Calculated properties

PBE+D3(BJ) predicts that β-silicon carbide (-0.5% uniaxial strain along [001]) has a hole effective mass (harmonic mean over directions) of 0.496 m_0, a strain-induced change in total energy of 0.327 meV/atom and a uniaxial stress (tension positive) of -1.591 GPa. Measurements on unstrained SiC (3C, F-43m) find a hole mass of 0.45 m_e. GGA-PBEsol predicts that NaLaTi₂O₆ (sodium lanthanum titanate) (No. 121) (+3% shear strain between [110] and [001]) (remark: doubtful) has a hole effective mass (harmonic mean over directions) of 1.917 m_0. non-SCC DFTB+LJ (tight binding) predicts that hexagonal boron nitride (-1.6% uniaxial strain along [1-100]) (remark: doubtful) has a hole effective mass (harmonic mean over directions) of 0.928 m_0. GGA-PBEsol predicts that Zn2InGaO5 (P63/mmc) (+1.5% biaxial strain in the (0001) plane) (remark: doubtful) has a hole effective mass (harmonic mean over directions) of 2.818 m_0. GGA-PBE predicts that KLiTaNbO₆ (No. 146) (remark: doubtful) has a hole effective mass (harmonic mean over directions) of 2.053 m_0. GGA-PBE gives a sheet of SrBrI a hole effective mass (harmonic mean over directions) of 0.886 m_0. r²SCAN predicts that ScAlN₂ (No. 8) has a hole effective mass (harmonic mean over directions) of 1.223 m_0. r²SCAN gives MgCd4Zn3O8 (Pm) (-1.2% uniaxial strain along [001]) a hole effective mass (harmonic mean over directions) of 0.470 m_0, a strain-induced change in total energy of 0.522 meV/atom and a uniaxial stress (tension positive) of -0.921 GPa. GGA-PBEsol predicts that RbKMnF₄ (No. 107) has a hole effective mass (harmonic mean over directions) of 1.151 m_0 and a largest atomic spin magnetic moment of 4.444 μ_B. GGA-PBE predicts that a sheet of Sb4Se3Te3 (remark: doubtful) has a hole effective mass (harmonic mean over directions) of 0.992 m_0. GGA-PBEsol predicts that Cd₃ZnS₄ (No. 8) (-1.2% uniaxial strain along [100]) has a hole effective mass (harmonic mean over directions) of 0.360 m_0, a strain-induced change in total energy of 0.674 meV/atom and a uniaxial stress (tension positive) of -0.703 GPa. r²SCAN gives K6SbBi (P-6m2) (remark: doubtful) a hole effective mass (harmonic mean over directions) of 1.284 m_0. r²SCAN gives MgCd₂ZnSe₄ (No. 8) a hole effective mass (harmonic mean over directions) of 0.337 m_0. LDA gives Ge₄SSe₂Te (No. 6) (+3% uniaxial strain along [010]) a hole effective mass (harmonic mean over directions) of 0.313 m_0. GGA-PBEsol gives PbGeSi₂O₈ (No. 12) a hole effective mass (harmonic mean over directions) of 1.376 m_0, a shear modulus (VRH average) of 122.8 GPa, a Hill Young's modulus EH of 312.9 GPa, a Poisson's ratio (Hill) of 0.274 and a longitudinal wave speed cL in a polycrystal of 7.696 km s⁻¹. MS2 gives sinoite (disilicon dinitride oxide) (+2% uniaxial strain along [001]) a hole effective mass (harmonic mean over directions) of 2.293 m_0. GLLB-SC gives KAg2PS4 (I-42m) (+1% biaxial strain in the (100) plane) a hole effective mass (harmonic mean over directions) of 0.639 m_0. GLLB-SC predicts that Tl₂TeCl₆ (No. 225) (-2% uniaxial strain along [001]) has a hole effective mass (harmonic mean over directions) of 1.950 m_0. AM05 gives Cs₅RbBr₆ (No. 10) (remark: doubtful) a hole effective mass (harmonic mean over directions) of 1.413 m_0. SCAN gives Ruddlesden-Popper strontium orthostannate (No. 139) a hole effective mass (harmonic mean over directions) of 1.376 m_0. GGA-PBE predicts that YTaO₄ (yttrium tantalate) (No. 119) has a hole effective mass (harmonic mean over directions) of 2.782 m_0. PBE+D3(BJ) gives Hf₂ZrS₆ (No. 12) (-1.5% biaxial strain in the (001) plane) a hole effective mass (harmonic mean over directions) of 0.615 m_0, a strain-induced change in total energy of 5.450 meV/atom and a mean in-plane stress σ∥ (positive = tensile) of -2.660 GPa. optB88-vdW gives Sc₂AlGaO₆ (No. 8) (-1.2% biaxial strain in the (010) plane) (remark: doubtful) a hole effective mass (harmonic mean over directions) of 1.962 m_0. r2SCAN+rVV10 gives WO₃ (tungsten trioxide) (No. 129) (+0.75% uniaxial strain along [001]) (remark: doubtful) a hole effective mass (harmonic mean over directions) of 1.652 m_0. GGA-PBE gives Ca₂HfZrO₆ (No. 123) (remark: doubtful) a hole effective mass (harmonic mean over directions) of 1.329 m_0. GGA-PBE gives YBa₂NbO₆ (No. 123) (remark: doubtful: the gap is so narrow that the bands may be inverted) a hole effective mass (harmonic mean over directions) of 0.729 m_0. GGA-PBE gives YLuAl₂O₆ (No. 121) a hole effective mass (harmonic mean over directions) of 1.068 m_0. GGA-PBE predicts that Cd3F2Br2Cl2 (Fmmm) (-1% uniaxial strain along [001]) (remark: doubtful) has a hole effective mass (harmonic mean over directions) of 1.060 m_0. GGA-PBE predicts that Ruddlesden–Popper Sr3Ti2O7 (I4/mmm) has a hole effective mass (harmonic mean over directions) of 1.421 m_0. GGA-PBEsol gives GaAlN₂ (No. 156) a hole effective mass (harmonic mean over directions) of 0.695 m_0. revTPSS predicts that orthorhombic yttrium chromite (-2% biaxial strain in the (100) plane) (remark: not the ground state) has a hole effective mass (harmonic mean over directions) of 2.400 m_0 and a largest atomic spin magnetic moment of 2.751 μ_B. Measurements on unstrained YCrO3 (Pnma) find an ordered moment of 2.96 μB (for Cr, 4.2 K). LDA predicts that demicheleite-(Cl) (bismuth sulfochloride) (No. 62) (+1% biaxial strain in the (001) plane) has a hole effective mass (harmonic mean over directions) of 0.643 m_0.